Simulation summary

When Zr_Al in sapphire (aluminium oxide) (charge 0, spin 1/2, about C1 symmetry, nucleus: Al with 6 O at 1.83 to 1.98 Å, 3.64 Å from the atom with the most spin) is calculated with hybrid DFT (HSE06) (remark: the isotropic part lacks core polarization), the a_iso(²⁷Al) is 18.2 MHz and the ²⁷Al anisotropic hyperfine constant b (A∥ = a + 2b) is 0.94 MHz.